First-principles data

| Formula | Space group | Method | Size of the bipolar splitting [eV] |
|---|---|---|---|
| LiMnMoF₆ | P3̄1c | DFT-r2SCAN | 0.31 |